Rh3Ni5 (I-4m2); hybrid DFT (HSE06) (remark: doubtful); E_form: -0.12 eV per atom
ClCoTe (P2₁/m, no. 11); rev-vdW-DF2; E_form: -0.47 eV per atom
titanium cobalt silicide Ti₃Co₂Si₃ (Cmcm, no. 63); PET-OMat-S (machine-learned potential); E_form: -0.77 eV per atom
chromium gold arsenide CrAu₅As (P4/mmm, no. 123); WC (remark: not the ground state; doubtful: it includes the strain energy of another functional's geometry); E_form: 0.15 eV per atom